Pb2GeSeTe2 in Imm2 by hybrid DFT (HSE06) -> calculated smallest valence-to-conduction band gap at the same k-point 0.961 eV
AlBP2 in P-4m2 by PBEsol on HSE06 bands + SOC -> isotropically averaged electron mobility μ_e at 300 K 279.0 cm2/V·s, basal-plane component of the electron mobility tensor at 300 K 243.6 cm2/V·s, μ_n (∥ c, T = 300 K) 349.8 cm2/V·s, hole drift mobility μ_p (⊥ c, T = 300 K) 473.3 cm2/V·s
lanthanum orthoantimonate (LaSbO4) in Cmmm by DFT (PBEsol) -> harmonic mean of the directional hole effective masses 1.048 m₀, Hill shear modulus 54.37 GPa, polycrystalline Young's modulus (Hill) 145.4 GPa, Hill-averaged Poisson ratio 0.337, polycrystalline longitudinal elastic wave velocity v_l 6.039 km s⁻¹
Cd3MgS4 in Pmm2 by DFT-LDA -> cell volume per atom 23.9 Å³/atom